Calculated properties

Calculations on ordered Cd₀.₂₅Zn₀.₇₅Se₀.₂₅S₀.₇₅ (Amm2, orthorhombic) with GW (G₀W₀@r2SCAN) yield a calculated band gap of 2.33 eV.